Cl on O's site in amorphous In-Ga oxide (In:Ga = 1:5), mean over sites, Fermi level at the conduction band minimum, against ½Cl2 and ½O2 by HSE06 (relaxed in HSE06) (remark: a learned potential made the glass; not checked against measurements) -> formation energy (charge +1) 2.52 eV
[As(C2H3O2)2(OH)](aq), trigonal pyramidal, singlet, ligand bound by 2 carboxyl O; ligand, in any protonation state: acetate by B3LYP-D4/C-PCM with no outer waters -> highest harmonic wavenumber 3746 cm-1
gaseous Mn(OH)(hfac)⁻, quintet, anion of: (hexafluoroacetylacetonato)(hydroxo)manganese by ωB97M-V//ωB97X-D3(BJ) (remark: spin-contaminated) -> electronic energy of the septet relative to the quintet 0.18 eV
magnesium oxide, scandium at the magnesium position neighboring scandium at the magnesium position, charge +1, spin 1/2, about D2h symmetry, nucleus: O with 6 Mg at 2.06 to 2.11 Å, 4.73 Å from the atom with the most spin, mean of 4 alike by HSE06 -> isotropic ¹⁷O hyperfine coupling a -0.53 MHz, axial ¹⁷O hyperfine coupling b (A∥ = a + 2b) -0.09 MHz, quadrupole coupling eQVzz/h of ¹⁷O 0.09 MHz, net spin on the atom (in its Voronoi cell) 0.000 electrons
2H-tungsten diselenide in No. 194, phosphorus at the selenium position neighboring chlorine at the selenium position, 2H polytype, at the measured lattice, charge 0, C3v symmetry, local vibrational mode: the 2nd highest of 2, 2-fold degenerate by PBEsol -> harmonic wavenumber 334 cm-1
the aqueous equilibrium [Al(C3H2O4)2(H2O)2]⁻ + C3H2O4²⁻ ⇌ [Al(C3H2O4)3]³⁻ + 2 H2O, ligand, in any protonation state: malonate by PBE0-D3(BJ)/SMD//B3LYP-D4 with no outer waters (remark: the same calculation in ωB97M-V/SMD missed its lab check; the method's mean absolute error on like measurements is 10.0 log units) -> log10 of the binding constant at 25 °C 12.4
(110) surface of GaAs capped with one OH on each top-layer Ga and one H on each top-layer As, etch step *Ga + *AsH + HCl(g) + H2O(g) → *Ga-Cl + *AsH-H + H2O(g) (HCl splitting its H-Cl bond over Ga and AsH, with H2O as the proton's relay), 1.35 nm² slab cell by RPBE//r2SCAN+rVV10 (remark: not checked against measurements; other bonds change too; the surface is metastable, as it has a lower form) -> reaction energy (from the separated reactants to the separated products, at the best site found) 0.67 eV
SiO2 on Si(001) (model 3), Si dangling bond (backed by three Si, a centre of the Pb family) near the interface, 0.9 Å into the Si from interface 1, total charge 0, reaction: Si-H + NH3 → Si-NH2 + H2 by r2SCAN+rVV10 (remark: one path at one site in one model; not checked against measurements) -> energy of the initial state relative to the neutral passivated site alone and NH3 in the gas -0.30 eV, energy of the transition state relative to the neutral passivated site alone and NH3 in the gas 1.03 eV, energy of the final state relative to the neutral passivated site alone and NH3 in the gas -0.11 eV
aqueous [Cr(C6H5O7)(OH)(H2O)2]⁻, octahedral, quartet, ligand bound by 1 alcohol O and 2 carboxyl O, protonated at carboxyl O; ligand, in any protonation state: citrate by B3LYP-D4/C-PCM with no outer waters -> O-H bond length of the most positive H 0.972 Å, zero-point energy 475.3 kJ/mol, coordination number of Cr 6
GaMe3 adsorbed on AlN(10-10), with one OH on each top Al and one H on each top N, intact molecule, surface coverage 1.08 nm^-2 by ωB97M-V//r2SCAN+rVV10 (remark: not checked against measurements; the surface is metastable, as it has a lower form) -> adsorption energy (negative if bound) -0.94 eV
Si-rich a-SiN:H with 13 at.% H (Si52N56H16 model), reaction Si-H + H2 → Si-H + H2 of one molecule with one Si-H bond, single site chosen for low product energy, bond length: 1.48 Å, attacked Si coordination: 2 H + 2 N, leaving H coordination: 1 Si by r2SCAN on r2SCAN+rVV10 geometries (remark: the same calculation in r2SCAN+rVV10 missed its lab check on reaction energies; the glass is a bond-switching model; an exchange, so it measures only a rearrangement of the glass) -> reaction energy (from the free gas and the empty glass, with the by-product removed to the gas, negative if favourable) 0.00 eV
rs-ZnO with 25 cation% Li and 25 cation% In, relaxed lattice parameters and positions (zero stress), one Zn24Li12In12O48 SQS, no configurational averaging by r2SCAN+rVV10 -> effective coordination number of Zn 5.7, mean bond length of Zn 2.130 Å, effective coordination number of In 5.9, mean bond length of In 2.162 Å, effective coordination number of Li 5.3, mean bond length of Li 2.167 Å
rutile SnO2 in P42/mnm, interstitial He, in the lowest form on its migration path by HSE06 (remark: not checked against measurements) -> relaxation volume (charge 0) 2.6 Å³
O vacancy near the o-HfO2(100)/a-Al2O3 interface, distance to interface 1 = 1.3 Å, in a-Al2O3, Al coordination number 3 by TASK (remark: one site in one model; a metastable level in HSE06; includes a wider rearrangement of the stack; not converged with the cell's size; a lower structure may be missing; the same calculation in HSE06 missed its lab check) -> transition level above valence band of orthorhombic HfO2 (+2/+1) 4.06 eV
the reaction Si3H8* → SiH3SiHSiH3* + H* on Si-terminated NbSi2(10-12) precovered with 6.5 Br per nm², 1.53 nm² cell by rev-vdW-DF2 (remark: this method missed its lab check on clean surfaces' barriers; the surface itself rearranges; the layer rearranges into a higher form than its reference, and a lower one may exist; the barrier may be far too high, as the top wasn't joined to the reactant; getting through the layer probably has a higher barrier; no saddle, as the path falls straight to the products) -> energy of the proposed path's top relative to the gas-phase reactant 0.52 eV
4H-SiC in P63mc, P on C's site next to interstitial O, 4H polytype, charge 0, spin 1/2, on the quasi-cubic site of C, about C1 symmetry, nucleus: Si with 1 O at 1.62 Å and 3 C at 1.85 to 1.89 Å, with the most spin by r2SCAN on HSE06 geometries (remark: this charge is never the stable one; probably depends on the cell's size; sensitive to the k-mesh) -> net spin on the atom (in its Voronoi cell) 0.170 electrons
S_O near the amorphous HfO2/WS2 monolayer heterointerface, distance to interface 1 = 1.3 Å, in a-HfO2, Hf coordination number 3 by TASK (remark: one site in one model; includes a wider rearrangement of the stack; the same calculation in HSE06 missed its lab check) -> transition level above valence band of monolayer WS2 (+2/0) 0.36 eV
reaction Hf(CH3O)(MeCp)(CH3)* → Hf(CH3O)(MeCp)* + CH3* on Si-terminated HfSi(210) (axes b < c < a) by RPBE//rev-vdW-DF2 (remark: this method puts whole depositions too far uphill) -> reaction energy (each species adsorbed separately) 0.54 eV
hafnium diboride(10-10) in No. 191, AlB2-type, 16.3 Å thick slab, relaxed (1×1) surface cell, cleaved between atomic layers 0.91 Å apart, opposite faces Hf- and B-terminated, topmost Hf atom of the Hf-terminated face by r2SCAN (remark: r2SCAN probably overstates the clean faces' magnetism) -> outward displacement from the bulk site -0.07 Å, lateral displacement from the bulk site 0.00 Å, Bader charge 1.31 e, shortest Hf-B distance 2.45 Å
Bi_5 on Si(111):CH3, one CH3 per outermost Si atom, most stable cluster geometry obtained, surface reaction not included by rev-vdW-DF2 (remark: the same calculation in r2SCAN+rVV10 missed its lab check) -> binding energy per atom against isolated adatoms (positive if bound) 2.04 eV, energy to detach one atom as an isolated adatom 1.49 eV, binding energy per atom against free atoms (positive if bound) 2.20 eV, energy to split into adsorbed clusters of 3 and 2 atoms 2.24 eV
germanium, fluorine interstitial defect neighboring a monovacancy, q = -1, S = 1, approximately Cs symmetry, experimental lattice by PBEsol on HSE06 geometries (remark: the ground state is unsure; probably depends on the cell's size; not a gapped ground state in this method) -> net spin on all the F atoms 0.04 electrons, net spin on all the Ge atoms 1.96 electrons
amorphous In-Zn-O with In:Zn = 1:5, Zn atom (bonded to 4 O; 3.67 Å from the defect) at interstitial H (charge -1; as H on metal; nearest metals Zn at 1.7 Å, Zn at 1.7 Å, Zn at 2.6 Å, In at 2.6 Å and In at 3.3 Å) by HSE06 on r2SCAN geometries (remark: such values missed their lab check; a learned potential made the glass; usually not the lowest form at this charge) -> quadrupole coupling C_Q of ⁶⁷Zn -24.0 MHz
pentamolybdenum trisilicide in No. 140, W5Si3 prototype, [110] tensile loading, all other stresses zero by r2SCAN -> stiffness of the softest long-wavelength acoustic wave (at 10% tensile strain) 43.1 GPa
Ag at the coincidence interface of Mo(110) with N-terminated TiN(111), one solute atom per 0.98 nm², matched at 14:13 surface cells, rotated by 0.8°, TiN strained by 0.2% and -2.7% by PBEsol (remark: the same calculation in r2SCAN missed its lab check; an idealized interface, with no sites tried inside the TiN; the fracture surfaces are metastable) -> Rice-Wang change in the work of separation per solute atom (negative if embrittling) (solute on the TiN fracture surface) -1.09 eV